First-principles data

We ran OFR2 on PtCo2TiSi4 [Pm] (remark: doubtful: it includes the strain energy of another functional's geometry) and found that its heat of formation is -0.41 eV/atom.
We ran PET-OMat-S (machine-learned potential) on Ni3In2As [R-3m] and found that its heat of formation is -0.11 eV/atom.